Computed values

Ni$_5$Al$_3$ (#65), Cl incorporated on the Ni sublattice, the 2a Ni site, with the a axis shorter than b by PBEsol + defect scattering theory (remark: not checked against measurements) => direction-averaged residual resistivity per atomic percent in the dilute limit 40.7 μΩ cm per at.%